formula  system  functional  remark  d_min(Cl–Si), adsorbate Cl to surface Si [Å]
chlorine adatom on Si-terminated TaSi2(10-12) bearing 15.7 preadsorbed Si atoms per square nanometre  1.53 nm² surface supercell  rev-vdW-DF2  the surface itself rearranges; the layer rearranges into a lower form than its reference; an adsorbed state may be short-lived; the layer has a lower arrangement that the search missed; the layer is metastable  2.10